Simulation summary

crystal  symmetry  theory  shear modulus of elasticity [GPa]  modulus of elasticity in tension [GPa]
monoclinic Mg4PI5  P2_1/m, no. 11  r2SCAN  13  34
Li3NbO4  C2/m  r2SCAN  58  145
KLiY2Ge2S6  P21/m  r2SCAN+rVV10  16  42
NaLaOTe  P4/nmm  r2SCAN+rVV10  31  78
trigonal CoNi2Si6  P-3m1, no. 164  r2SCAN  89  230
tetragonal CsCuAl3Si  P4/nmm, no. 129  r2SCAN+rVV10  30  71
monoclinic LiBa4NiW2O12  C2/m, no. 12  r2SCAN+U  63  160
monoclinic ZrVReO8  P2_1, no. 4  r2SCAN+rVV10  43  106